MgBe2B2O6 in Pnnm
functional: PW91
remark: doubtful: it includes the strain energy of another functional's geometry
enthalpy of formation: -2.49 eV/atom

NiIr(110) in P4/mmm, 11.3 Å film
functional: DFT-PBE
average nearest-neighbor distance ⟨dNN⟩: 2.563 Å
slab thickness between the outermost nuclei: 9.308 Å
shortest interatomic contact: 2.541 Å

CdZnO2(100) in Pmn21, 6.8 Å film
functional: DFT-PBEsol
valence band maximum below the vacuum level: 5.90 eV

NaMoSO in R3m, (11-20) surface, 4.6 Å film
functional: r²SCAN+rVV10
work function φ: 2.80 eV

Re3N in Amm2, Sn substituting for Re (12-fold site), under +3% of biaxial strain in the (11-20) plane, 1 in 24
functional: DFT-PBEsol
substitution energy: 2.36 eV

MnCoPd2 in Pmmm
functional: DFT-PBE
a-axis lattice constant: 2.776 Å
b-axis lattice constant: 3.718 Å
lattice parameter c: 5.479 Å
calculated density: 9.594 g cm⁻³
average nearest-neighbor distance ⟨dNN⟩: 2.685 Å
shortest interatomic contact: 2.675 Å

WMoN2(11-20) in P3m1, 8.7 Å film
functional: DFT-PBE
near-Fermi-level density of states (DOS, window half-width ≈ 0.2 eV): 0.553 states/eV per atom

PtPd2 in I4/mmm
functional: DFT-r2SCAN
near-Fermi-level density of states (DOS, window half-width ≈ 0.2 eV): 1.895 states/eV per atom
average band velocity magnitude at EF: 3.069 10⁵ m/s